With r2SCAN meta-GGA, we obtain for Y2O3 (Pbcn) a mass density of 5.320 g/cm^3, an average nearest-neighbour interatomic distance of 2.235 Å, a lattice constant a of 8.323 Å, a b-axis lattice constant of 5.763 Å, a c of 5.878 Å and a mean Y-site bond distance (CN = 6) of 2.296 Å. As measured, Y2O3 (cubic, Ia-3) has a density of 5.03 g/cm³ (theoretical density).
Calculations on HgPbTeSe (Pmm2, orthorhombic) with SCAN (remark: doubtful: it includes the strain energy of another functional's geometry) yield an excess enthalpy over a mechanical mixture of P4̄m2 HgPbSe₂ and P4̄m2 HgPbTe₂ of 0.844 meV/atom.
With r²SCAN+SOC, we obtain for Y₃InN (Pm3̄m, cubic) (+0.75% isotropic strain within the (001) plane) a N(E) within ~0.2 eV of E_F of 0.403 states/eV per atom, a strain-induced change in total energy of 1.590 meV/atom and a mean in-plane stress σ_∥ (positive = tensile) of 1.501 GPa.
With r2SCAN meta-GGA, we obtain for TaRe₃ (P2/m, monoclinic) a mean Re-site bond distance (CN = 8) of 2.720 Å.
Calculations on RhNi₂AgAl₄ (P4/mmm, tetragonal) with SevenNet-0 (machine-learned potential) (remark: without LO-TO splitting) yield a maximum zone-center phonon frequency (no LO-TO splitting) of 324 cm^-1.
Calculations on TiW₂N₃ (R32, rhombohedral) with DFT (PBEsol) yield an E_f of -0.97 eV atom⁻¹.
With DFT (PBEsol), we obtain for Na2Li2CaP2 (R-3m) an average volume per atom of 19.1 A^3/atom.
With r2SCAN meta-GGA, we obtain for RuZn₂ (P4/mmm, tetragonal) an average volume per atom of 16.9 A^3/atom.
With r2SCAN meta-GGA, we obtain for Mg₅ZnO₆ (P3̄m1, trigonal) (under an applied pressure of 5 GPa) an average volume per atom of 9.1 A^3/atom.
With r2SCAN meta-GGA, we obtain for PbBiO₂F (P2₁/m, monoclinic) a lattice constant a of 6.557 Å, a b-axis lattice constant of 3.854 Å, a c of 7.804 Å, a mass density of 8.505 g/cm^3, an average nearest-neighbour interatomic distance of 2.355 Å and a cell angle beta (conventional cell) of 112.3 deg.
Calculations on GeAs₂ (germanium diarsenide) (Pa3̄, cubic) with DFT (PBEsol) yield a softest optical mode frequency at q = 0 (negative if unstable) of 51.93 cm^-1.
Calculations on Ta2PtTi3 (R-3m) with BEEF-vdW yield a N(E) within ~0.2 eV of E_F of 0.694 states/eV per atom.
Calculations on Zn₃Al₂O₆ (R3m, rhombohedral) with r²SCAN+rVV10 yield a direction-averaged hole mass m_h (harmonic mean) of 1.382 m0.
With DFT (PBEsol), we obtain for Mg4Se3Te (Cm) a bulk modulus K of 44 GPa.
With HSE06 hybrid DFT, we obtain for ordered In₀.₅Al₀.₅GaO₃ (Cm, monoclinic) an E_f of -2.13 eV atom⁻¹.
Calculations on ordered Ba₁.₅Sr₀.₅N₂Cl (P1, triclinic) with r²SCAN+rVV10 yield a N(E) within ~0.2 eV of E_F of 0.442 states/eV per atom.